Task: estimate the r²SCAN+D3(BJ) result for a nanosheet of monoclinic Mo2S2SeTe (Pm, No. 6) (1-layer slab) (remark: doubtful).
Answer: hole mass (harmonic mean over directions) 0.652 m_e

Q: What does vdW-DF2 give for monoclinic Mg4La4N4SO3 (Cm, No. 8) (remark: doubtful)?
A: The hole mass (harmonic mean over directions) is 1.824 m_e.

Task: estimate the PBEsol result for IrPTe (P21/c).
Answer: hole mass (harmonic mean over directions) 0.351 m_e, shear modulus (Hill average) 92.83 GPa, Young's modulus (Hill average) 233.6 GPa, Poisson's ratio (Hill average) 0.258 and longitudinal speed of sound in a polycrystal 5.277 km/s

Q: What does r2SCAN give for monoclinic GdY3Sc4O12 (Pm, No. 6)?
A: The hole mass (harmonic mean over directions) is 1.015 m_e, the shear modulus (Hill average) is 89.19 GPa, the Young's modulus (Hill average) is 229.3 GPa, the highest zone-centre vibration of the computed cell is 665.6 cm⁻¹, the largest spin moment on one atom is 6.915 μB and the energy of mixing from GdScO3 and YScO3 in the Pnma structure is 0.441 meV/atom.

Task: estimate the SCAN+rVV10 result for BeZnTe2 (Cm).
Answer: hole mass (harmonic mean over directions) 0.281 m_e

Q: What does LDA give for orthorhombic BaSrZnP2 (Cmc21, No. 36)?
A: The hole mass (harmonic mean over directions) is 0.300 m_e.

Q: What does LAK give for orthorhombic Ba4SeTe3 (Cmmm, No. 65)?
A: The hole mass (harmonic mean over directions) is 0.539 m_e.

Q: What does SCAN+rVV10 give for orthorhombic YTaIr2Sb2 (Pmn21, No. 31)?
A: The hole mass (harmonic mean over directions) is 0.676 m_e.